Simulation summary

MgCrIn5 (P4/mmm), Cu at the Cr position, 1 in 4
functional: MS0
near-Fermi-level density of states (DOS, window half-width ≈ 0.4 eV): 0.395 states/eV per atom
spin polarization around the Fermi energy: -1.13 %
cell spin magnetic moment: 3.562 Bohr magnetons
maximum site-projected spin moment: 3.607 Bohr magnetons

FeHgO (C2/m)
functional: HSE
remark: doubtful: it includes the strain energy of another functional's geometry
heat of formation: -0.6 eV/atom

CaYRhGa (Amm2)
functional: HSE
near-Fermi-level density of states (DOS, window half-width ≈ 0.4 eV): 0.572 states/eV per atom

Sr2B2S5 (P1), neutral B-on-S antisite (site 3 of 5), 36-atom cell
functional: r²SCAN
mean outward displacement of first-shell atoms from the defect site: 0.046 angstrom
maximum host-atom displacement Δr_max: 0.300 angstrom